Simulation summary

Formula & Symmetry & Case & Method & Remark & Result \\
\hline
AgRuZrSc & No. 99 & (110) surface plane, 4.5 Å film & HSE06 hybrid DFT & - & vacuum work function 3.63 eV \\
SnCu$_{2}$ & No. 129 & $\mathrm{Ga_{Sn}}$, 1 in 8 & r2SCAN+SOC & - & N(E) within ~0.4 eV of E$_{F}$ 0.307 states/eV per atom \\
Sr2CaAu & Cmcm & Na substituting for Ca, 1 in 6 & OFR2 & - & substitution energy E$_{sub}$ 0.38 eV \\
α-V$_{2}$Zn$_{3}$O$_{8}$ & - & $\mathrm{Cu_{Zn}}$ (site 1 of 2), 1 in 6 & GGA-PBEsol & - & cell spin magnetic moment 1 μB; largest atomic spin magnetic moment 0.585 μB \\
Ni$_{2}$YSb$_{2}$ & - & (100) slab, about 9 Å thick (on the ordered crystal's own axes) & GGA-PBEsol & - & computed E$_{gap}$ 0.00 eV \\
CsCl-type AlFe & - & $\mathrm{Ir_{Fe}}$, 1 in 16 & GGA-PBEsol & - & substitution energy E$_{sub}$ -1.22 eV \\
WMo2O6 & P42/mnm & (001) surface, 16.2 Å film & GGA-PBEsol & - & N(E) within ~0.2 eV of E$_{F}$ 0.204 states/eV per atom \\
Mo$_{3}$W$_{2}$Nb$_{2}$C$_{7}$ & No. 156 & $\mathrm{Ag_{Mo}}$ (site 2 of 3), 11.1% Ag & GGA-PBEsol & - & N(E) within ~0.4 eV of E$_{F}$ 0.378 states/eV per atom \\
FeCaBaN$_{2}$ & No. 12 & - & PET-OMat-S (machine-learned potential) & not the ground state & heat of formation -0.64 eV per atom \\
Cr2InS4 & I41/amd & - & r2SCAN meta-GGA & - & N(E) within ~0.4 eV of E$_{F}$ 0.368 states/eV per atom; near-E$_{F}$ spin polarization 73.83 %; largest atomic spin magnetic moment 3.217 μB \\
Mn3GaVSe8 & R3m & neutral Se vacancy (next to 1 Ga and 3 Mn), 26-atom cell, from the pure elements & GGA-PBEsol & doubtful & E$_{f}$ 1.93 eV \\
SnAgBa & No. 129 & (100) surface plane, 12.2 Å film & GGA-PBEsol & - & surface formation energy 0.63 J/m2 \\
tetragonal TiSrO$_{3}$ & No. 140 & $\mathrm{Rh_{Sr}}$, 1 in 8 & r2SCAN meta-GGA & - & cell spin magnetic moment 3 μB; largest atomic spin magnetic moment 2.282 μB \\
Sn$_{4}$GeC$_{3}$ & No. 8 & - & DFT-LDA & - & N(E) within ~0.4 eV of E$_{F}$ 0.189 states/eV per atom \\
BiSO$_{3}$F & No. 11 & (010) surface plane, 14.2 Å film & HSE06 hybrid DFT & - & VBM depth below vacuum 7.10 eV \\
Ca5Zn2Al & Fmmm & neutral Zn-on-Al antisite, 32-atom cell, from the pure elements & PET-OMat-S (machine-learned potential) & - & E$_{f}$ 0.06 eV \\